Calculated properties

PBEsol on r2SCAN+rVV10 geometries run on rutile cell of 8 TiO₂ formula units in which 2 Y and 1 W occupy Ti sites, lowest-energy configuration found, zero stress, space group Imm2, ideal rutile axes a ≤ b (remark: this method missed its lab check) finished: ε_∞,aa = 5.37, ε_∞ along b = 5.37, cc component of the high-frequency dielectric tensor ε_∞ = 5.96